{"compound": "clean ruthenium (0001) surface", "system": "reaction HfCpCl3 → C5H4Cl3Hf* + H* (by C-H scission; HfCpCl3 = trichloro(cyclopentadienyl)hafnium) at a full inhibitor layer of acetylacetone (enol) (bound by Hacac → C5H7O2* + ½ H2; 2.5 per nm²), 1.57 nm² slab cell, gas phase at 10 Pa", "method": "transition-state theory on r2SCAN+rVV10", "remark": "not checked against measurements; assumes that the H is carried off; the inhibitors move aside, over an unknown barrier; with estimated vibrations", "log10 of the net turnover frequency in s⁻¹ at 150 °C, neglecting competing reactions": 3.2, "log10 of the net turnover frequency in s⁻¹ at 250 °C, neglecting competing reactions": 2.2, "log10 of the net turnover frequency in s⁻¹ at 350 °C, neglecting competing reactions": 1.6}
{"compound": "methylated amorphous SiO2 (a model of SiOCH), with 2.8 Si-CH3 and 1.4 OH per nm²", "system": "reaction C-H* + RuO4 → C-(RuO4·H)* at a full inhibitor layer of pivalic acid (bound by tBuCOOH + OH* → C5H9O2* + H2O; 0.7 per nm²), 1.45 nm² cell, gas at 10 Pa", "method": "transition-state theory on r2SCAN+rVV10", "remark": "not checked against measurements; one patch of a glass that a learned potential made; the slab may have a lower form; with estimated vibrations", "log10 of the net turnover frequency in s⁻¹ at 150 °C, neglecting competing reactions": -10.3, "log10 of the net turnover frequency in s⁻¹ at 250 °C, neglecting competing reactions": -8.3, "log10 of the net turnover frequency in s⁻¹ at 350 °C, neglecting competing reactions": -7.3}